DD-PBE0 on HSE06 geometries predicts that a complex of a boron substitutional on aluminum and a magnesium substitutional on aluminum in 2H-aluminum nitride (charge 0, spin 1/2, about Cs symmetry, nucleus: Al with 4 N at 1.84 to 1.89 Å, 1.89 Å from the atom with the most spin, mean of 2 alike) (remark: the isotropic part lacks core polarization) has an a$_{iso}$(²⁷Al) of -27.0 MHz and a b(²⁷Al) = (A$_∥$ − A$_{iso}$)/2 of 1.15 MHz.